compound	system	method	remark	result
interstitial O at the (211) twin boundary in θ-CuAl2	interstitial site of lowest energy, 1 impurity atom per 0.74 nm²	DFT-r2SCAN	not checked against measurements	segregation energy from the CuAl₂ lattice interior, interstitial reference site (negative = stable segregation) -0.40 eV
interstitial C at the coincidence interface of Al-terminated θ-CuAl2(001) with TiN(001)	0.72 nm² of interface per solute atom, surface cell ratio 1:4, relative rotation 0°, residual TiN strain 0.3% / 0.3%	DFT-PBEsol	not checked against measurements; an idealized interface, with no sites tried inside the TiN	interstitial segregation energy from bulk CuAl₂ at the lowest-energy segregation site (negative if exothermic) 0.02 eV
interstitial H at the coincidence interface of Al-terminated θ-CuAl2(001) with O-terminated α-quartz SiO2(0001)	1.08 nm² of interface per solute atom, surface cell ratio 3:5, relative rotation 15°, residual SiO₂ strain 3.5% / -0.4%	DFT-PBEsol	not checked against measurements; an idealized interface, with no sites tried inside the SiO2; the partner has distorted	interstitial segregation energy from bulk CuAl₂ at the lowest-energy segregation site (negative if exothermic) -0.68 eV
interstitial H at the coincidence interface of Al-terminated θ-CuAl2(001) with two sheets of graphene	area per solute 1.08 nm², commensurate at 3:20 surface cells, twist angle of 15°, in-plane strains of 3.5% and -0.4% in the graphene	RPBE+D4	not checked against measurements; an idealized interface, with no sites tried inside the graphene	interstitial segregation energy from bulk CuAl₂ at the lowest-energy segregation site (negative if exothermic) -0.52 eV